crystal & functional & remark & ΔH‡(298 K) relative to separated reactants on the singlet surface [kJ mol⁻¹] \\
\hline
the gas-phase protolysis AlCl3 + CH3C(O)OH → Al(CH3C(O)O)Cl2 + HCl & ωB97M-V//ωB97X-D3(BJ) & this method missed its lab check on activation energies & -38.9 \\